DFT results

1. H/AlN(10-10) with 2.2 H atoms nm⁻² adsorbed on the originally clean surface, in-plane supercell area: 0.93 nm2: r²SCAN+rVV10 (remark: from a provisional projection) mean ICOHP of the intact back bonds to N before the modification (surface Al bonded to 1 H of the added atoms) -6.41 eV, mean ICOHP of the intact back bonds to N after the modification (surface Al bonded to 1 H of the added atoms) -5.02 eV
2. Cl/c-TaN(100) (cubic phase) with 20.8 Cl atoms nm⁻² adsorbed on the originally clean surface, in-plane supercell area: 0.77 nm2: r²SCAN+rVV10 (remark: a rebuilt layer, which a real surface needn't reach; from a provisional projection; r2SCAN+rVV10's magnetism here may be an artefact; the slab may be too thin; the starting surface has a lower form) mean ICOHP of the intact back bonds to N before the modification (surface Ta bonded to 1 Cl of the added atoms) -3.91 eV, mean ICOHP of the intact back bonds to N after the modification (surface Ta bonded to 1 Cl of the added atoms) -4.04 eV
3. a-Si3N4 with mixed NH2/NH termination (restructured, 1.7 NH2 groups/nm² exchanged for Br), in-plane supercell area: 1.16 nm2: r²SCAN+rVV10 (remark: from a provisional projection; one patch of a glass that a learned potential made) mean ICOHP of the intact back bonds to N before the modification (surface Si bonded to 1 Br of the added atoms) -7.89 eV, mean ICOHP of the intact back bonds to N after the modification (surface Si bonded to 1 Br of the added atoms) -8.01 eV
4. initially bare GaN(10-10), after adsorbing 3.0 HCl per nm², 0.99 nm² cell: r²SCAN+rVV10 (remark: from a provisional projection) mean ICOHP of the intact back bonds to N before the modification (surface Ga bonded to 1 Cl of the added atoms) -6.69 eV, mean ICOHP of the intact back bonds to N after the modification (surface Ga bonded to 1 Cl of the added atoms) -5.49 eV
5. F/TiN(100) with 16.8 F atoms nm⁻² adsorbed on the originally clean surface, in-plane supercell area: 0.71 nm2: r²SCAN+rVV10 (remark: a rebuilt layer, which a real surface needn't reach; from a provisional projection; the slab may be too thin) mean ICOHP of the intact back bonds to N before the modification (lifted surface Ti bonded to 1 F of the added atoms) -3.09 eV, mean ICOHP of the intact back bonds to N after the modification (lifted surface Ti bonded to 1 F of the added atoms) -2.95 eV